Q: What does DFT-PBE give for Zn substituting for In (site 2 of 2) in c-diindium trioxide (substituted fraction x = 1/16)?
A: The calculated widest gap in the density of states around E_F is 0.817 eV and the calculated energy of the lowest unoccupied state relative to the highest occupied state is 0.000 eV.
In the lab, undoped In2O3 (bixbyite, Ia-3) shows a band gap of 2.7 eV (indirect, from optical absorption, approximate).